Computed values

low-density non-crystalline InGaZnO4 (mass density 4.75 g/cm³), O atom (bonded to 2 In and 1 Ga at 1.85 to 2.18 Å), non-defective cell, melt-quench realization 3 by DFT (r2SCAN) (remark: such values missed their lab check; a learned potential made the glass) → ¹⁷O NMR quadrupolar coupling parameter C_Q 5.71 MHz, ηQ 0.13
a-In–Ga–Zn–O with cation ratio In:Ga:Zn = 5:1:3, O atom (bonded to 4 In; 3.36 Å from the defect) at interstitial H (charge +1; as a hydroxyl; nearest metals Zn at 2.3 Å, In at 2.6 Å, In at 2.7 Å, In at 2.7 Å and Zn at 3.0 Å) by HSE06 on r2SCAN geometries (remark: such values missed their lab check; a learned potential made the glass) → ¹⁷O NMR quadrupolar coupling parameter C_Q -1.78 MHz
non-crystalline In-Zn oxide of metal composition In:Zn = 1:2, O atom (bonded to 1 In and 3 Zn; 3.46 Å from the defect) at an O vacancy holding one H (charge -1; as H on metal; the missing O was bonded to 2 In and 2 Zn; nearest metals Zn at 1.9 Å, Zn at 2.0 Å, In at 2.2 Å, In at 2.4 Å and Zn at 3.3 Å) by HSE06 on r2SCAN geometries (remark: such values missed their lab check; a learned potential made the glass; it may ionize in a larger cell; metals trap two of the electrons, and in HSE06 such forms are almost never as stable as charge +1; the sign means little, as η is near 1) → ¹⁷O NMR quadrupolar coupling parameter C_Q 1.69 MHz
amorphous In-Ga-Zn oxide (In:Ga:Zn = 2:2:1), O atom (bonded to 1 In and 2 Ga at 1.86 to 2.24 Å), defect-free, quenched sample 2 by HSE06 on r2SCAN geometries (remark: such values missed their lab check; a learned potential made the glass) → ¹⁷O NMR quadrupolar coupling parameter C_Q -3.31 MHz
non-crystalline Ga-Zn oxide of metal composition Ga:Zn = 1:1, O atom (bonded to 4 Zn; 2.77 Å from the defect) at interstitial H (charge +1; as a hydroxyl; nearest metals Ga at 2.3 Å, Zn at 2.3 Å, Ga at 2.4 Å, Ga at 2.6 Å and Zn at 2.8 Å) by DFT (r2SCAN) (remark: such values missed their lab check; a learned potential made the glass) → ¹⁷O NMR quadrupolar coupling parameter C_Q -2.87 MHz, ηQ 0.47
a-In–Ga–Zn–O with cation ratio In:Ga:Zn = 1:1:2, O atom (bonded to 1 Ga and 2 Zn; 3.68 Å from the defect) at an O vacancy (charge +2; the missing O was bonded to 2 In and 1 Ga; nearest metals In at 2.2 Å, Ga at 2.5 Å, In at 2.5 Å, Zn at 3.4 Å and In at 3.9 Å) by LAK on r2SCAN geometries (remark: such values missed their lab check; a learned potential made the glass; includes a lasting rearrangement of the glass) → ¹⁷O NMR quadrupolar coupling parameter C_Q 4.19 MHz
In2O3 in the amorphous phase, O atom (bonded to 3 In; 3.45 Å from the defect) at an O vacancy (charge +2; the missing O was bonded to 4 In; nearest metals In at 2.5 Å, In at 2.6 Å, In at 2.6 Å, In at 2.8 Å and In at 3.3 Å) by HSE06 on r2SCAN geometries (remark: such values missed their lab check; a learned potential made the glass) → ¹⁷O NMR quadrupolar coupling parameter C_Q 3.71 MHz
a-In–Ga–Zn–O with cation ratio In:Ga:Zn = 5:1:6, O atom (bonded to 3 In and 1 Zn; to 3 In without the defect; 3.92 Å from the defect) at interstitial H (charge -1; as a hydroxyl; nearest metals Zn at 2.4 Å, Zn at 2.5 Å, In at 2.7 Å, Zn at 2.9 Å and Zn at 3.3 Å) by DFT (r2SCAN) (remark: such values missed their lab check; a learned potential made the glass; it may ionize in a larger cell; metals trap two of the electrons, and in HSE06 such forms are almost never as stable as charge +1) → ¹⁷O NMR quadrupolar coupling parameter C_Q 2.14 MHz, ηQ 0.76
a-In–Ga–Zn–O with cation ratio In:Ga:Zn = 3:1:2, O atom (bonded to 4 In; 3.70 Å from the defect) at interstitial H (charge +1; as a hydroxyl; nearest metals Ga at 2.7 Å, In at 2.8 Å, In at 2.8 Å, In at 2.8 Å and Zn at 2.9 Å) by DFT (r2SCAN) (remark: such values missed their lab check; a learned potential made the glass; includes a lasting rearrangement of the glass) → ¹⁷O NMR quadrupolar coupling parameter C_Q -3.28 MHz, ηQ 0.35
a-In–Ga–Zn–O with cation ratio In:Ga:Zn = 1:2:1, O atom (bonded to 1 In and 2 Ga; 3.57 Å from the defect) at an O vacancy (charge 0; the missing O was bonded to 1 In and 2 Ga; nearest metals In at 1.6 Å, Ga at 1.7 Å, Ga at 2.9 Å, In at 3.1 Å and Zn at 3.4 Å) by HSE06 on r2SCAN geometries (remark: such values missed their lab check; a learned potential made the glass; includes a lasting rearrangement of the glass) → ¹⁷O NMR quadrupolar coupling parameter C_Q 3.60 MHz